1. alpha-quartz silica (space group P3_221), S replacing O paired with Hf replacing Si (S(O)–Hf(Si)), charge state 0: r2SCAN (remark: such values missed their lab check) initial-state O 1s core-level binding-energy shift relative to the perfect crystal, averaged over 2 atoms 2.4 Å from the defect center -0.34 eV, initial-state O 1s BE shift vs. pristine bulk (one atom, 2.7 Å from defect center) -0.28 eV, initial-state Si 2p BE shift vs. pristine bulk (one atom, 2.7 Å from defect center) -0.14 eV, initial-state O 1s BE shift vs. pristine bulk (one atom, 3.2 Å from defect center) 0.00 eV, initial-state O 1s BE shift vs. pristine bulk (one atom, 3.3 Å from defect center) -0.03 eV, initial-state Si 2p BE shift vs. pristine bulk (one atom, 3.3 Å from defect center) -0.24 eV
2. cubic yttria (space group Ia-3), N replacing O paired with Al replacing Y (N(O)–Al(Y)), charge state -1, at the Y site coordinated by 6 O at 2.25–2.33 Å: r2SCAN (remark: such values missed their lab check) initial-state O 1s BE shift vs. pristine bulk (one atom, 5.0 Å from defect center) -0.45 eV, initial-state O 1s BE shift vs. pristine bulk (one atom, 5.1 Å from defect center) -0.41 eV
3. monoclinic zirconium dioxide, Ti replacing Zr paired with Si replacing Zr (Ti(Zr)–Si(Zr)), charge state 0: r2SCAN (remark: such values missed their lab check) initial-state O 1s BE shift vs. pristine bulk (one atom, 1.1 Å from defect center) 0.61 eV, initial-state O 1s BE shift vs. pristine bulk (one atom, 1.4 Å from defect center) 0.50 eV, initial-state O 1s BE shift vs. pristine bulk (one atom, 2.3 Å from defect center) 0.48 eV, initial-state O 1s BE shift vs. pristine bulk (one atom, 2.4 Å from defect center) -0.07 eV, initial-state O 1s BE shift vs. pristine bulk (one atom, 2.6 Å from defect center) 0.50 eV, initial-state O 1s BE shift vs. pristine bulk (one atom, 2.7 Å from defect center) 0.40 eV
4. cubic scandia (space group Ia-3), Zr replacing Sc paired with Zr replacing Sc (Zr(Sc)–Zr(Sc)), charge state -2, at the Sc site coordinated by 6 O at 2.08–2.16 Å: r2SCAN (remark: such values missed their lab check) initial-state O 1s BE shift vs. pristine bulk (one atom, 1.4 Å from defect center) -0.01 eV, initial-state O 1s BE shift vs. pristine bulk (one atom, 2.6 Å from defect center) -0.29 eV, average initial-state O 1s core-level shift (CLS, binding-energy scale) from pristine bulk for 2 atoms in the shell 2.8 Å from the defect center, lower in value of the shell's 2 environments -0.28 eV, initial-state O 1s core-level binding energy shift relative to the pristine crystal for an atom 2.8 Å from the defect center (higher value of 2 inequivalent site types at that distance) -0.20 eV, initial-state O 1s core-level binding-energy shift relative to the perfect crystal, averaged over 2 atoms 2.9 Å from the defect center -0.37 eV, initial-state O 1s BE shift vs. pristine bulk (one atom, 3.2 Å from defect center) -0.31 eV